Calculated properties

Formula  System  Functional  Remark  Result
free-standing (111) slab of monoclinic (P21/c) Hf0.5Zr0.5O2 with 5 cation layers  layer-by-layer Hf/Zr alternation, 1 O per surface exchanged for Cl (2 Cl per O) in a 49 Å² cell  r2SCAN+rVV10  not checked against measurements  mean cation–O bond length for 4-coordinate O at the surface 2.18 Å; average Bader charge of surface O_4c -1.35 e; mean cation–chlorine bond length for 1-fold coordinated surface chlorine 2.47 Å; average Bader charge of surface Cl bonded to 1 cation -0.68 e
a free-standing (001) film of 6 cation layers cut from tetragonal (P42/nmc) HfO2  indexed on a 3.6 × 3.6 × 5.2 Å cell, with 1 HCl taken up on each face per 25 Å² cell  r2SCAN+rVV10  not checked against measurements; the film left that phase as it relaxed, and what it became depends on the search; sensitive to the arrangement of H  ⟨M–O⟩ bond length of 4-coordinated O at the lower-vacuum-level termination 2.19 Å; avg. O Bader charge (bound to 4 cations, lower-E_vac face) -1.35 e; average bond length of OH bonded to 2 cations on the surface with the lower vacuum level 2.11 Å; average net Bader charge of OH with 2 cation neighbors at the lower-vacuum-level surface -0.66 e